Computed values

Within r2SCAN, an O atom (bonded to 2 Ga and 1 Zn; 2.62 Å from the defect) at an O vacancy (charge +2; the missing O was bonded to 1 In, 1 Ga and 2 Zn; nearest metals Zn at 1.9 Å, Ga at 2.4 Å, Zn at 2.5 Å, In at 2.6 Å and Ga at 3.4 Å) in amorphous InGaZnO4 (remark: not checked against measurements; a learned potential made the glass; includes a lasting rearrangement of the glass; without the cell's charged background, about 0.2 eV higher per unit of positive charge; with the core hole its sign may differ) is found to have an initial-state chemical shift of the O 1s binding energy from its mean in the defect-free film of 0.02 eV and an initial-state O 1s core-level binding energy shift relative to the same atom in the defect-free structure of 0.03 eV.

Within transition-state theory on CCSD(T)//PBE0-D3(BJ) with Lindemann falloff, the gas-phase reaction Al(C2H5)2(acac) → AlH(C2H5)(acac) + C2H4 (acac: acetylacetonate) (remark: the same calculation in ωB97M-V missed its lab check on main-group rates) is found to have a log10(k_uni/s⁻¹) at 300 °C, 100 Pa N2 buffer gas of -7.9.

Within r²SCAN+rVV10, monoclinic (P21/c) Hf0.5Zr0.5O2 with Ca on 3.12% of the cation sites and compensating vacancies on 1.56% of the O sites (clamped to the polar phase's (001) plane at +2% biaxial strain, in its own lowest orientation, one quasi-random Zr16Hf15CaO63 cell) (remark: not checked against measurements) is found to have a one third of the trace of the static dielectric tensor at fixed strain of 18.2, a low-frequency clamped dielectric constant normal to the film, long and twofold axes in-plane of 20.5, a mean high-frequency relative permittivity of 4.65, a minimum principal static dielectric constant (clamped, constant strain) of 15.4, a median principal value of the static relative permittivity tensor, constant strain of 18.7 and a largest principal static ε_r at constant strain of 20.6.

*CH3NCH2 → *CH3NCH + *H on C54-TiSi2(111) (Si-terminated) was studied in harmonic transition-state theory on rev-vdW-DF2 (remark: this method missed its lab check on barriers), where its 200 °C forward rate constant, log10(k/s⁻¹) equals 5.0, its 300 °C forward rate constant, log10(k/s⁻¹) equals 6.4, its 400 °C forward rate constant, log10(k/s⁻¹) equals 7.4, its log10 of the reverse rate constant in s⁻¹ at 300 °C, per site at unit coverages equals 7.1 and its log10 of the reactive sticking probability at 300 °C equals 0.0.

Within r2SCAN, an O vacancy with added F near the interface of SiO2 on the polar faces of GaN (interface 1 between GaN (Ga face, (0001)) and amorphous SiO2, 0.7 Å into the SiO2) (remark: one site in one model; not checked against measurements) is found to have an E_pass (vs. F2 molecules, E_F at GaN midgap, exothermic if negative) of -5.71 eV and a passivation reaction energy (negative if exothermic) from HF, releasing 1/2 H2 (Fermi level at mid-gap of GaN) of -2.89 eV.

the Al–Sn pair (neutral atoms, isolated) (lowest electronic state identified) was studied in scalar-relativistic r²SCAN, where its excitation energy from the lowest to the next electron configuration found at 2.2 Å equals 0.38 eV and its excitation energy from the lowest to the next electron configuration found at 2.4 Å equals 0.77 eV.

The reaction In(NMe2)2* + F* + HNMe2(g) → In(NMe2)3* + HF(g) at a top In atom (originally bonded to 3 O and 3 F) on fluorinated (111)-oriented slab of bixbyite In2O3 with 3.4 × 10¹⁴ fluorine atoms per cm² (cell area 1.78 nm²) was studied in r²SCAN+rVV10 (remark: not checked against measurements; a state may be metastable), where its energy change on ligand uptake equals 1.44 eV.

An In atom (bonded to 3 O and 1 H; to 5 O without the defect; 1.79 Å from the defect) at an O vacancy holding one H (charge +1; as H on metal; the missing O was bonded to 1 In and 2 Zn; nearest metals In at 1.8 Å, Zn at 2.1 Å, Zn at 2.7 Å, In at 3.6 Å and In at 3.6 Å) in a-In-Zn-O (cation ratio In:Zn = 5:1) was studied in LAK on r²SCAN geometries (remark: such values missed their lab check, which had only other elements; a learned potential made the glass), where its ¹¹⁵In quadrupolar coupling constant C_Q equals 217 MHz.

Within vdW-DF2, HfI4 adsorbed on the bare (0001) facet of Co (coverage 1.19 × 10¹⁴ cm⁻², molecular state) (remark: the same calculation in r2SCAN+rVV10 missed its lab check) is found to have a binding energy to the surface (negative if bound) of -1.85 eV.

An O atom (bonded to 4 In; 3.86 Å from the defect) at an O vacancy (charge +2; the missing O was bonded to 1 In, 2 Ga and 1 Zn; nearest metals In at 2.2 Å, Ga at 2.2 Å, Ga at 2.4 Å, Zn at 3.1 Å and Ga at 3.2 Å) in amorphous phase of In-Ga-Zn-O with 4:2:3 cation stoichiometry was studied in r2SCAN (remark: not checked against measurements; a learned potential made the glass; the structure isn't a minimum in HSE06; without the cell's charged background, about 0.2 eV higher per unit of positive charge; with the core hole its sign may differ), where its initial-state chemical shift of the O 1s binding energy from its mean in the defect-free film equals 0.34 eV and its initial-state O 1s core-level binding energy shift relative to the same atom in the defect-free structure equals 0.00 eV.

Within PBEsol on HSE06 geometries, gold at an interstitial site (Au_i) in baddeleyite-type HfO2 (charge +2, spin 1/2, about Ci symmetry, nucleus: Au with 4 O at 2.09 to 2.10 Å and 2 Hf at 2.61 Å, part of the defect and with the most spin) (remark: transition-metal guests' couplings missed their lab check; this charge is never the stable one; the orbital term is left out, and may be large) is found to have a ¹⁹⁷Au isotropic hyperfine coupling constant of -135 MHz and a gold-197 anisotropic hf parameter b (A∥ = a + 2b) of -20.6 MHz.

Within ωB97X-D3(BJ), gaseous SiHFBrI⁺ (doublet, cation of: bromofluoroiodosilane) is found to have a zero-point energy of 0.378 eV, a lowest harmonic vibrational wavenumber of 99 1/cm and a harmonic wavenumber of the highest-frequency mode of 2381 1/cm.

defect complex of an oxygen vacancy and an added hydrogen atom near the a-Al2O3/a-SiO2 heterointerface (1.2 Å into the a-Al2O3 from interface 1) was studied in r2SCAN (remark: one site in one model; a nearby site is lower; a lower state of another sort isn't counted; includes a wider rearrangement of the stack; a lower structure may be missing; not checked against measurements), where its E_b (positive if bound) vs. interstitial H 2.1 Å into amorphous Al2O3, E_F at mid-gap of amorphous Al2O3 equals 1.36 eV.

Within r2SCAN, single hydrogen atom at an oxygen vacancy site in amorphous In-Ga-Zn oxide, cation ratio In:Ga:Zn = 1:3:6 (average over sites) (remark: a learned potential made the glass; not checked against measurements; the RPA puts such levels lower in energy; some of its traps are shallow in r2SCAN, and may ionise in a larger cell) is found to have a (1+/1-) transition level below the conduction band of -0.71 eV and a (+1/-1) charge transition level below the conduction band minimum, after any downhill hop in each charge state of -0.77 eV.

Within ωB97M-V/SMD//B3LYP-D4, Sn-O scission by NH3(aq) in Sn(CH3)(OH)2-OSn(OH)2CH3 (Sn-oxo resist cluster model) (1 M etchant, 3 more waters treated explicitly, bond from the metal to the incoming group forms first) (remark: this method missed its lab check; includes the metal's uptake of water; the metal may hold too few waters; forms with a further bridge, which can be much lower, were left out) is found to have an electronic energy of the post-reaction complex with respect to the separated reactants of -84.4 kJ/mol.

Within RPBE//rev-vdW-DF2, CrB-type NiB (remark: not checked against measurements) is found to have an enthalpy of formation at 298 K (harmonic approximation) of -0.239 eV atom⁻¹.

a two-dimensional NbOBr2 monolayer with the NbOI2-type lattice (under +2% biaxial strain, relaxed from a polar initial structure) was studied in r2SCAN (remark: not checked against measurements), where its energy of the valence band top measured from the vacuum level above equals -5.885 eV and its conduction-band minimum (CBM) measured from the upper-surface vacuum level equals -4.660 eV.

Within r²SCAN+rVV10, the reaction I(g) → I(surface) on initially bare Al(111), after adsorbing 7.3 I per nm² (0.83 nm² cell) (remark: this method missed its lab check; a rebuilt layer, which a real surface needn't reach) is found to have a mean ΔE_rxn from zero up to this coverage of -2.44 eV.

Within CCSD(T)//ωB97X-D3(BJ), the gas-phase dissociative ionization e⁻ + Al(CF3)Cl2 → AlCl2 + CF3⁺ + 2 e⁻ (remark: not checked against measurements) is found to have a 0 K thermochemical threshold energy of 12.34 eV.

Within RPBE, a single Cu adatom on Ni(111) (remark: the same calculation in r2SCAN+rVV10 missed its lab check on barriers) is found to have a hopping barrier along the easiest diffusion direction of 0.065 eV.

dissociative electron ionisation of an isolated Ir(CO)(PH3) molecule into Ir(CO)⁺, neutral PH3 and 2 outgoing electrons was studied in CCSD(T)//ωB97X-D3(BJ) (remark: not checked against measurements), where its 0 K thermochemical threshold energy equals 10.45 eV.

the aqueous cleavage of the Si-Si bond of SiH2-SiH2 in the ring SiH2(SiH2)3 (a cluster model of amorphous silicon) by F⁻ (associative pathway, 3 additional explicit waters, etchant concentration 1 mol/L) was studied in LC-ωPBE-D3(BJ)/SMD//B3LYP-D4 (remark: this method missed its lab check), where its G_rel of the 4th TS (H transfer, 25 °C, zero at separated reactants) equals 62.7 kJ/mol and its ΔG_PC relative to isolated reactants (T = 25 °C) equals -66.7 kJ/mol.

Within r²SCAN+rVV10, Al–Y co-doped polar o-phase Hf0.5Zr0.5O2 (Pca2_1) with Al on 6.25% and Y on 6.25% of cation sites, compensated by vacancies on 3.12% of O sites (zero stress, single Hf14Zr14Al2Y2O62 SQS, homogeneous polarization switching via Pbcm, O ions crossing the cation planes) is found to have a mean anion displacement relative to the cations of 0.827 angstrom and an anion effective charge Z_eff averaged over its displacement of -2.02 e.

a Si dangling bond (backed by two Si and one O) near the interface of SiO2 on Si0.75Ge0.25(001) strained to Si (0.7 Å into the Si0.75Ge0.25 from interface 2, total charge 0, reaction: Si-H + H′2 → Si-H′ + HH′) was studied in r²SCAN + harmonic transition-state theory (remark: one path at one site in one model; only H's modes are counted; no tunnelling; the same calculation in HSE06 missed its lab check), where its H/D KIE for the forward step at 125 °C equals 3.0 and its H/D KIE for the forward step at 400 °C equals 2.4.

Within HSE06 on r²SCAN geometries, an O atom (bonded to 1 In, 2 Ga and 1 Zn; 3.05 Å from the defect) at an O vacancy holding one H (charge -1; as H on metal; the missing O was bonded to 1 In and 2 Ga; nearest metals Ga at 1.5 Å, Ga at 1.7 Å, In at 2.7 Å, Zn at 3.1 Å and In at 3.5 Å) in amorphous phase of In-Ga-Zn-O with 1:3:2 cation stoichiometry (remark: such values missed their lab check; a learned potential made the glass; metals trap two of the electrons, and in HSE06 such forms are almost never as stable as charge +1; the sign means little, as η is near 1) is found to have a ¹⁷O C_Q of 3.15 MHz.

Mo-substitutional Pt in freestanding ML 2H-MoTe2 was studied in HSE06 (remark: such sites, shapes and spins missed their lab check), where its d_NN(Pt–Te), q = +2 equals 2.66 angstrom, its Bader partial charge on the Pt atom, cell charge +2 equals -0.63 e, its d_NN(Pt–Te), q = +1 equals 2.64 angstrom, its Bader partial charge on the Pt atom, cell charge +1 equals -0.62 e, its d_NN(Pt–Te), q = 0 equals 2.64 angstrom and its Bader partial charge on the Pt atom, cell charge 0 equals -0.61 e.

Within r²SCAN+rVV10, Al at the coherent Cu(111)/bilayer h-BN interface (minimum-energy site, areal solute density 1/0.66 nm⁻², commensurate 1:1 surface cells, θ = 0°, ε(BN) = 0.7%, 0.7%) (remark: an idealized interface, with no sites tried inside the BN) is found to have a shortest Al-Cu distance from the solute of 2.52 angstrom, a shortest Al-N distance from the solute of 3.12 angstrom, a shortest Al-B distance from the solute of 3.43 angstrom, a Bader partial charge of the Al impurity atom of 1.48 e, a Hirshfeld magnetic moment on the Al solute atom of 0.00 μ_B and a volume of the Voronoi polyhedron around the Al solute of 14.3 Å3.

*PF3 → *PF2 + *F on NiSi2(111) (Si-terminated) was studied in harmonic transition-state theory on RPBE//rev-vdW-DF2, where its log10 of the reverse rate constant in s⁻¹ at 300 °C, per site at unit coverages equals -3.2 and its log10 of the reactive sticking probability at 300 °C equals -12.2.

Within HSE06-D3(BJ)//r²SCAN+rVV10, the etch step CHF3(g) → CHF2 (on 1 O) + F (on 2 Zn) (CHF3 breaking its C-F bond) on clean (10-10) face of ZnO in the wurtzite structure (in-plane cell area of 1.34 nm²) (remark: not checked against measurements) is found to have a pre-reaction adsorption energy (negative = favorable) of -0.47 eV and an energy change on forming the product from the separated reactants of -0.94 eV.

Within RPBE//r²SCAN+rVV10, the reaction SiMe3Cl → SiMe3* + Cl* (SiMe3Cl = chlorotrimethylsilane) on bare molybdenum(110) (supercell area of 1.12 nm²) (remark: not checked against measurements) is found to have a ΔE, separated reactants → adsorbed products, annealed surface of -0.82 eV.

Within HISS, the F_O defect in a-In-Ga-Zn-O with a cation ratio of In:Ga:Zn = 2:1:1 (at the oxygen site bound to gallium at 1.83 and 1.84 Å and to zinc at 2.03 Å before defect formation) (remark: a learned potential made the glass; not checked against measurements; one site in one model) is found to have a reaction energy for filling the oxygen vacancy with ½F2 (charge state 0 → +1, Fermi level at the CBM, negative if favorable) of -4.73 eV and a reaction energy for filling the oxygen vacancy with ½F2 (charge state +2 → +1, Fermi level at the CBM, negative if favorable) of -4.58 eV.

Within scalar-relativistic PBE0, the Si–Te pair (neutral atoms, isolated) (lowest state found, head-on (180° c.m. scattering), c.m. energies) (remark: not checked against measurements) is found to have a r_min at 1000 eV of 0.557 angstrom and a r_min at 3000 eV of 0.375 angstrom.